With HSE06+D3, we obtain for In2MgO6Sn (P-3m1) (in the MgGa2SnO6 lattice) an onset of strong absorption (10 per μm) of 4.176 eV, a reflectance at 589 nm of 10.47 %, a refractive index at 589 nm of 1.957, an extinction coefficient at 589 nm of 0.000, a refractive index at 193 nm of 1.942 and an extinction coefficient at 193 nm of 0.404.